DFT results

a Si vacancy near the interface of SiO2 on 4H-SiC(1-100), 3.8 Å into the 4H-SiC from interface 2, at a site bonded to 4 C / r²SCAN (remark: one site in one model; one charge is only metastable; the same calculation in HSE06 missed its lab check) / thermodynamic transition level ε(-3/-4) relative to the 4H-SiC valence band maximum: 2.96 eV
C dangling bond with three Si back-bonds where B replaces the C, near an Al2O3/4H-SiC(0001) interface, in the 4H-SiC, 1.1 Å away from interface 2 with Al2O3, C face (000-1) / HISS (remark: one site in one model; the same calculation in HSE06 missed its lab check) / thermodynamic transition level ε(+1/0) relative to the 4H-SiC valence band maximum: 0.25 eV / thermodynamic transition level ε(0/-1) relative to the 4H-SiC valence band maximum: 2.26 eV / thermodynamic transition level ε(-1/-2) relative to the 4H-SiC valence band maximum: 3.10 eV